Relaxed structures from a DFT study of the gas-phase oxidative addition Pt(CH2CHCH2)2 + H2O → PtH(CH2CHCH2)2(OH)

They can include metastable forms and fragments. Learned potentials proposed many of the starting structures.

A free molecule (6 C, 12 H, 1 O and 1 Pt atoms, singlet), relaxed in ωB97X-D3(BJ):
20
pbc="F F F"
Pt -0.336 0.294 -0.224
C -1.032 0.962 1.779
H -2.094 1.179 1.641
H -0.446 1.731 2.29
C -0.573 -0.372 1.803
H 0.392 -0.59 2.272
C -1.152 -1.337 0.913
H -0.676 -2.321 0.854
H -2.236 -1.352 0.774
C 0.421 -0.512 -2.043
H -0.114 -1.326 -2.541
H 0.624 0.374 -2.651
C 1.368 -0.878 -1.02
H 1.388 -1.923 -0.689
C 1.983 0.08 -0.215
H 2.56 -0.25 0.654
H 2.148 1.099 -0.577
H -1.818 0.508 -0.698
O 0.2 2.087 -1.037
H -0.607 2.546 -1.287

A free molecule (6 C, 12 H, 1 O and 1 Pt atoms, singlet), relaxed in ωB97X-D3(BJ):
20
pbc="F F F"
Pt -0.053 -0.191 -0.002
C -1.449 0.84 1.418
H -1.14 1.857 1.16
H -1.489 0.565 2.475
C -2.145 0.046 0.495
H -2.622 -0.869 0.86
C -1.937 0.178 -0.925
H -2.398 -0.577 -1.567
H -1.856 1.181 -1.352
C 1.497 -0.778 -1.337
H 1.354 -1.622 -2.017
H 1.849 0.15 -1.797
C 1.916 -1.083 0.007
H 1.926 -2.135 0.315
C 1.946 -0.103 1.01
H 2.07 -0.423 2.047
H 2.154 0.942 0.764
H -0.43 -1.678 0.314
O 0.443 1.787 -0.458
H 0.364 1.912 -1.41
